Computed values

| compound | symmetry | case | functional | remark | electron work function [eV] | lab value |
|---|---|---|---|---|---|---|
| Ni2Si | Pnma | (100) surface, outer planes as cut: Ni/Ni/Ni/Si at depths of 0.0/0.4/1.1/1.3 Å, axes: 5.0 × 3.7 × 7.0 Å | RPBE//rev-vdW-DF2 | not checked against measurements | 4.40 | Ni2Si (Pnma): work function 4.9 eV |